SrAu2In2 [I4/mmm] was studied in r²SCAN, where its calculated band gap in the presence of spin-orbit coupling equals 0.00 eV.

Within r²SCAN, Y2PtS [R-3m] is found to have a formation energy of -1.73 eV/atom.